Calculated properties

## bare NiAl(110), surface Ni atom (bonded to 6 Al and 4 Ni, and to Zn of the adsorbate; 0.2 Å below the adsorbate-free surface's top heavy atom; one of 2 alike) beside reacted ZnMe2 (split into CH3Zn (on Al and Ni) and CH3 (on Al and Ni)), coverage 1.08 per nm²
PBEsol ΔSCF on r2SCAN+rVV10 geometries results
remark: its lab check passed, but had no case like this; other products may be lower
Ni 2p3/2 core-level binding energy relative to EF (calibrated against one experimental peak): 852.74 eV
Ni 2p3/2 binding energy shift relative to the substrate peak: -0.13 eV